Calculated properties

| compound | space group | case | method | remark | result | measured |
|---|---|---|---|---|---|---|
| Pd₂SeTe | - | two-dimensional structure, at the lattice parameters of Ni₂SeTe | RPBE | doubtful | work function 4.90 eV | - |
| ScGaN2 | P4/mmm | - | PBEsol | - | shear modulus (Hill average) 142.7 GPa; Young's modulus (Hill average) 348.8 GPa; elastic constant C11 432.1 GPa; elastic constant C12 70.57 GPa; elastic constant C13 133.3 GPa; elastic constant C33 343.4 GPa | - |
| tetragonal SrPbTi₂O₆ | P4/mmm, tetragonal | biaxially strained by -1% in the (001) plane | r2SCAN | - | energy relative to the unstrained cell 2.865 meV/atom; mean in-plane stress, positive in tension -3.886 GPa | - |
| NiClI | - | sheet, -1.2% biaxial strain in its plane | PBEsol | - | mean in-plane stress, positive in tension -0.692 N/m | - |
| tetragonal Ru₂Ir₂Cu₃Al₇ | P4mm, tetragonal | - | PBE | - | lattice constant a 3.019 Å; lattice constant c 20.75 Å; density 8.482 g/cm³; mean distance to the nearest neighbour 2.572 Å; shortest distance from Ir to its first shell of neighbours 2.566 Å; longest distance from Ir to its first shell of neighbours 3.026 Å | - |
| ZrSi2O6 | C2 | - | AM05 | doubtful: it includes the strain energy of another functional's geometry | energy of formation -2.85 eV per atom | - |
| hexagonal TiTaAlC | P6̄m2, hexagonal | under an applied pressure of 8 GPa | PBE | - | density of states within about 0.2 eV of the Fermi level 0.323 states/eV per atom | - |
| orthorhombic BaNiOSe | Cmcm, orthorhombic | +1% uniaxial strain parallel to [100] | PBE | - | lattice constant a 4.146 Å; lattice constant b 12.74 Å; lattice constant c 6.239 Å; density 5.865 g/cm³; mean distance to the nearest neighbour 2.288 Å; shortest distance from Se to its first shell of neighbours 2.361 Å | - |
| tetragonal niobium monophosphide (NbP) | I4₁md, tetragonal | biaxially strained by +1% in the (001) plane | PBEsol | - | lowest optical phonon at the zone centre (negative if imaginary) 180.4 cm⁻¹ | - |
| orthorhombic calcium titanium trioxide | Pnma, orthorhombic | -0.5% uniaxial strain parallel to [001] | PBEsol | - | computed band gap 2.47 eV | CaTiO3 (Pnma): band gap 3.4 eV (n-type) |
| trigonal KPtS₆I | P312, trigonal | biaxially strained by +0.75% in the (101̄0) plane | PBE | - | density of states within about 0.2 eV of the Fermi level 0.837 states/eV per atom | - |
| hexagonal Li₂PbSi | P6₃/mmc, hexagonal | - | LAK | doubtful | density of states within about 0.2 eV of the Fermi level 0.358 states/eV per atom | - |
| W3TaS6Se2 | Imm2 | - | rev-vdW-DF2 | doubtful | density of states within about 0.4 eV of the Fermi level 0.233 states/eV per atom | - |
| hexagonal WMoSe₂Te₂ | P6̄m2, hexagonal | - | HSE06@PBE | - | computed band gap 1.21 eV | - |
| monoclinic HfTiCl₈ | P2, monoclinic | -1.5% uniaxial strain parallel to [001] | PBE+D3(BJ) | - | static permittivity 6.3 | - |
| Ba2FeTaO6 | P4/mmm | - | SCAN | not the ground state | net moment 0.47 μB per atom | - |